{"formula": "orthorhombic Ni₃O₁₀Sr₄", "sg": "Pbca", "xc": "DFT-HSE06", "calculated band gap [eV]": 2.22}
{"formula": "PdAuRe2N4", "sg": "Pm", "xc": "DFT-r2SCAN", "calculated band gap [eV]": 0.00}